Computed values

Formula; Space group; Theory; Calculated difference between the lowest direct gap and the fundamental band gap in mBJ [eV]
CaMgSnS₄; Pnma, orthorhombic; mBJ; 0.08